Ca2BN2H [Pnma], at 300 K / DFT (r2SCAN) / lattice thermal conductivity: 4.6 W/(m K) / isotopically pure lattice thermal conductivity: 4.7 W/(m K) / lattice thermal conductivity in 100 nm grains: 3.7 W/(m K) / lattice thermal diffusivity: 2.3 mm²/s / isochoric heat capacity: 1.97 MJ/(m³ K) / heat capacity weighted anharmonic linewidth percent of frequency: 1.9
Fe6GaGe [P4/mmm] / DFT (r2SCAN) / vibrational free energy (50 K): 38 meV/atom / vibrational free energy (100 K): 36 meV/atom / vibrational free energy (200 K): 22 meV/atom / vibrational free energy (298 K): -2 meV/atom / vibrational free energy (600 K): -117 meV/atom / vibrational free energy (1000 K): -329 meV/atom
GeSiS3 [P21/c], at 300 K / r2SCAN+rVV10 / median speed (heat carriers along the worst direction): 1.6 km/s / median lifetime (heat carriers along the worst direction): 29 ps
La3CuSiSe7 [P63] / DFT (r2SCAN) / band edge's slope at 300 K (valence edge at a fixed lattice): 0.27 meV/K / band edge's zero point shift (valence edge at a fixed lattice): 51 meV / band edge's shift at 300 K (valence edge at a fixed lattice): 106 meV
Rb2ThSi3O9 [P63/m] / DFT (r2SCAN) / nearest neighbours (Si–O): 1.61 Å / nearest neighbours (Th–O): 2.31 Å / nearest neighbours (Rb–O): 2.97 Å
Nb2MoSn [P42/mmc] / DFT (r2SCAN) / plasma energy (a): 2.3 eV / plasma energy (c): 2.4 eV
Ba2SnSe2S2 [P21/m], p-type conduction / r2SCAN with spin–orbit coupling / highest power factor over relaxation time (300 K): 5.5 ×10¹⁰ W/(m K² s) / highest power factor over relaxation time (600 K): 12 ×10¹⁰ W/(m K² s) / highest power factor over relaxation time (900 K): 18 ×10¹⁰ W/(m K² s)
zircon-type calcium chromate, at 600 K / DFT (r2SCAN) / frequency below which heat is carried in 100 nm grains (50%): 76 cm-1 / frequency below which heat is carried in 100 nm grains (90%): 203 cm-1